HSE run on Co2AgAl3 (P4/mmm), neutral Al-on-Co antisite, 24-atom cell, from the pure elements (remark: doubtful: it includes the strain energy of another functional's geometry) finished: energy of formation = 0.19 eV
r²SCAN run on M-type LuTaO4 (C2/c), P substituting for O (4-fold site), 6.25% P finished: unit-cell edge length a = 7.118 Å, lattice constant b = 11.02 Å, lattice constant c = 5.118 Å, average distance from the dopant atom to the nearest neighboring atom = 2.421 Å, relative change in volume per atom = 6.729 %
r²SCAN run on Ta2Pt9Al (P4/mmm) finished: unit-cell edge length a = 3.949 Å, lattice constant c = 11.84 Å
r2SCAN+D3(BJ) run on Bi3La6SbTe2 (C2/m), neutral V_La center (next to 3 Bi and 3 Te), 36-site supercell finished: electronic DOS in a window of about ±0.4 eV centered on the Fermi energy = 0.268 states/eV per atom
r²SCAN run on Fe4NiAl5 (P4/mmm), (110) surface, 8.1 Å film (remark: doubtful) finished: work function = 4.46 eV
r²SCAN run on HgCu2O4 (I4_1/amd), neutral H_i center, 28-atom supercell, referenced to the pure elements finished: energy of formation = -0.89 eV
r2SCAN+D3(BJ)-ATM run on MoTaTi2S8 (Imm2), neutral Ta_Ti center, 24-atom supercell, referenced to the pure elements finished: energy of formation = 0.62 eV
GGA-PBEsol run on CuFeSbAsO6 (R3) finished: formation enthalpy = -1.08 eV per atom